First-principles data

At the HSE06 level, arsenic incorporated on the germanium sublattice (As_Ge) in Ni7GeSb2P2 [I4/mmm, no. 139] (substituted fraction x = 1/4) shows an average DOS within approximately ±0.4 eV of the Fermi level of 0.334 states/eV per atom.
At the Stillinger-Weber (force field) level, Cd4Hg4TeS7 [P1] shows a v_t (polycrystal) of 2.141 km s⁻¹ and a Debye temperature derived from elastic moduli of 240.2 K.
At the HSE06 level, antimony incorporated on the cadmium sublattice (Sb_Cd) in CdLiBO3 [P-6, no. 174] (substituted fraction x = 1/6) shows a calculated largest energy gap near the Fermi level of 2.452 eV and a calculated HOMO-LUMO gap of 0.000 eV.
At the HISS level, a (100) slab of Cu7Pd3 [C2/m, no. 12] (12.9-Å-thick slab) (remark: doubtful: it includes the strain energy of another functional's geometry) shows a specific surface energy of 1.52 J m-2.
According to rev-vdW-DF2, a (001) slab of CuNi4Se8 [F-43m, no. 216] (14.8-Å-thick slab) (remark: doubtful: it includes the strain energy of another functional's geometry) has a specific surface energy of 0.45 J m-2.
According to HSE06, ordered W0.5Mo0.5 [Fd-3m, no. 227] has a calculated band gap of 0.00 eV.
According to HSE06, a (100)-oriented film of NiPdP (~14 Å thick, indexed on the ordered crystal's axes) has an average DOS within approximately ±0.2 eV of the Fermi level of 0.296 states/eV per atom.
According to r²SCAN+SOC, silicon incorporated on the germanium sublattice (Si_Ge) (5-fold site) in PtPdCaGe2 [Cmme, no. 67] (substituted fraction x = 1/12) (remark: doubtful: it includes the strain energy of another functional's geometry) has an energy of substitution of -0.31 eV.
At the r²SCANh level, B4AsP3 [P-43m] shows a median of the optical transition energies of 6.828 eV.
At the PBEsol+SOC level, a substitutional beryllium atom (Be_C) in diamond (C) (substituted fraction x = 1/54) (remark: doubtful) shows a net spin magnetization integrated over the cell of 0.301 μ_B and a highest spin magnetic moment among all atomic sites of 0.042 μ_B.
At the r2SCAN level, a (110) slab of GaCoRhFe [F-43m, no. 216] (8.2-Å-thick slab) shows an average DOS within approximately ±0.2 eV of the Fermi level of 0.422 states/eV per atom, a spin polarization near E_F of -7.44 % and a highest spin magnetic moment among all atomic sites of 3.300 μ_B.
According to HSE06, ordered In0.8Al0.1Ga0.1As [Cm, no. 8] (remark: doubtful: it includes the strain energy of another functional's geometry) has a formation energy referenced to the Imm2 phases of In4AlAs5 and In4GaAs5 of 0.159 meV/atom.
At the PBEsol level, carbon incorporated on the oxygen sublattice (C_O) (site 8 of 8) in β-TaBiO4 (substituted fraction x = 1/16) shows a net spin magnetization integrated over the cell of 2 μ_B and a highest spin magnetic moment among all atomic sites of 1.075 μ_B.
At the HSEsol level, a (10-10) slab of AlY6Sb2 [P-62m, no. 189] (7.1-Å-thick slab) shows an average DOS within approximately ±0.2 eV of the Fermi level of 0.733 states/eV per atom.
According to optPBE-vdW, magnesium incorporated on the silver sublattice (Mg_Ag) (next to 6 Ag and 6 Co) in Ag3Co5 [P1, no. 1] (substituted fraction x = 1/12) (remark: doubtful: it includes the strain energy of another functional's geometry) has an energy of substitution of -1.08 eV.
According to MACE-MPA-0 (machine-learned potential), HfTiGe [I4/mmm] has a G_Hill of 72.60 GPa, an E_VRH of 186.8 GPa, a single-crystal elastic constant C11 of 188.4 GPa, a single-crystal elastic constant C12 of 117.0 GPa, a single-crystal elastic constant C13 of 112.0 GPa and a single-crystal elastic constant C33 of 266.1 GPa.
According to PBEsol, ZnNiIrNb [I-4m2, no. 119] (remark: doubtful: the average over energy may be far from the value at the Fermi level itself, and can even change the other way) has an average DOS within approximately ±0.4 eV of the Fermi level of 0.594 states/eV per atom.
At the r2SCAN level, CoRh4V4 [I4/mmm, no. 139] shows an average DOS within approximately ±0.4 eV of the Fermi level of 1.001 states/eV per atom.
At the N12 level, a (10-10) film of CuSe2 (about 10 Å thick, with S for the outermost Se) shows a vacuum work function of 5.01 eV.
At the r2SCAN level, a neutral vacancy on the strontium sublattice (V_Sr) in ZnCuIrSr [R3m, no. 160] (supercell of 32 atoms) shows an average outward displacement of the defect's nearest neighbors of -0.022 Å and a maximum change in position of a host atom of 0.507 Å.
According to r2SCAN, oxygen incorporated on the nitrogen sublattice (O_N) (site 2 of 2) in CdSiN2 [Pna2_1, no. 33] (substituted fraction x = 1/16) has a calculated largest energy gap near the Fermi level of 1.640 eV and a calculated HOMO-LUMO gap of 0.000 eV.
At the PBEsol level, a neutral vacancy on the hafnium sublattice (V_Hf) in NbZrHf2N4 [P4/mmm, no. 123] (supercell of 32 atoms) shows an average DOS within approximately ±0.4 eV of the Fermi level of 0.361 states/eV per atom.
At the PBEsol level, CaZnAl [Imm2] shows a lowest optical-branch frequency at the BZ center (negative for an imaginary mode) of 71.77 cm⁻¹.
At the HSE06 level, the (010) surface of Sr2CaGa2Ge2 [Immm] (6.9 Å film) (remark: doubtful: it includes the strain energy of another functional's geometry) shows a specific surface energy of 0.90 J m-2.
According to PBEsol, a neutral vacancy on the gallium sublattice (V_Ga) in GaAgSc2 [P4/mmm, no. 123] (32-atom simulation cell, with respect to the elemental phases) has a formation energy of 2.03 eV.
According to LDA, the (100) surface of Ag8Ge [I4/mmm] (4.3 Å film) (remark: doubtful) has an average DOS within approximately ±0.2 eV of the Fermi level of 0.410 states/eV per atom.
At the PBEsol level, IrIn2 [I4/mcm] (remark: without LO-TO splitting) shows a maximum zone-center phonon frequency (no LO-TO splitting) of 203 cm⁻¹.
According to HSE06, a neutral Mg-on-Ca antisite (site 2 of 2) in Ca4Mg3H14 [P31m] (63-atom cell, from the pure elements) (remark: doubtful: it includes the strain energy of another functional's geometry) has a formation energy of 1.69 eV.
At the PBEsol level, Ga2Rh2Sr [P4/nmm, no. 129] (remark: without LO-TO splitting) shows a maximum zone-center phonon frequency (no LO-TO splitting) of 238 cm⁻¹.
At the r2SCAN level, a (010) slab of Cd2Cs2OSe2 [C2/m, no. 12] (6.5-Å-thick slab) shows a specific surface energy of 0.39 J m-2.
At the PBEsol level, antimony incorporated on the selenium sublattice (Sb_Se) in NiAg2Ba2O2Se2 [I4/mmm, no. 139] (substituted fraction x = 1/8) shows an average DOS within approximately ±0.4 eV of the Fermi level of 0.535 states/eV per atom, a spin polarization near E_F of -41.87 %, a net spin magnetization integrated over the cell of 4.119 μ_B and a highest spin magnetic moment among all atomic sites of 0.970 μ_B.
According to rVV10+SOC, Zn3Ag2Au6 [C2/m, no. 12] has an average DOS within approximately ±0.4 eV of the Fermi level of 0.277 states/eV per atom.